DFT results

Task: estimate the r2SCAN result for a V_As–H complex near the interface of Al2O3 with As-terminated GaAs(001) (0.7 Å into the GaAs from its upper (001) interface with Al2O3, arsenic-terminated (interface 1)) (remark: one site in one model; the defect moves or rebonds away from this site; includes a wider rearrangement of the stack; its depth differs with its charge; not checked against measurements).
Answer: H dissociation energy to an interstitial site 7.3 Å into GaAs, EF at EV of GaAs (positive if bound) 1.88 eV